First-principles data

According to HSE06, ordered BaZr0.75Ti0.25O3 in P4/mmm has a density of 6.20 g/cm³ and an energy above competing phases of 13 meV/atom.
At the PBEsol level, InCdRhZr7 in P4/mmm shows a density of 7.85 g/cm³, an energy above competing phases of 31 meV/atom and a states at Fermi level of 0.84 per eV per atom.
At the r2SCAN+rVV10 level, Tl2CaCdF6 in Pmma shows a density of 6.77 g/cm³, an energy above competing phases of 22 meV/atom and a cohesive energy of 4.12 eV/atom.
According to r2SCAN, HfCaN2 in P6_3/mmc has a density of 7.89 g/cm³ and a cohesive energy of 6.32 eV/atom.
At the r2SCAN level, IrCu6O8 in P2/m shows a density of 6.40 g/cm³, an energy above competing phases of 135 meV/atom, a cohesive energy of 4.22 eV/atom and a states at Fermi level of 0.21 per eV per atom.
According to r2SCAN+rVV10, Li4RuH4F in P-1 has a density of 2.58 g/cm³ and a cohesive energy of 3.11 eV/atom.
According to r2SCAN, NaTi2As3O12 in R-3c has a density of 3.52 g/cm³, an energy above competing phases of -11 meV/atom and a cohesive energy of 5.02 eV/atom.
At the r2SCAN level, Cu2GeO3 in Pma2 shows a density of 4.64 g/cm³, an energy above competing phases of 113 meV/atom and a cohesive energy of 4.42 eV/atom.
According to r2SCAN+D4, TaSe2 in C2/m has a density of 8.36 g/cm³, an energy above competing phases of 25 meV/atom and a states at Fermi level of 0.41 per eV per atom. In the lab, TaSe2 (2H, P63/mmc) shows a density of 8.669 g/cm³.
According to r2SCAN, CdAg2GeS4 in Pc has a density of 4.76 g/cm³ and a cohesive energy of 3.26 eV/atom. Experimentally, CdAg2GeS4 (orthorhombic) has a density of 4.8334 g/cm³ (calculated from X-ray cell).
According to PBEsol, Ti24Li11N36 in Pmmm has a density of 4.38 g/cm³, an energy above competing phases of 35 meV/atom and a states at Fermi level of 0.09 per eV per atom.
At the r2SCAN level, Ti2TaGe2C2 in P-3m1 shows a density of 7.82 g/cm³, an energy above competing phases of 33 meV/atom, a cohesive energy of 6.45 eV/atom and a states at Fermi level of 0.26 per eV per atom.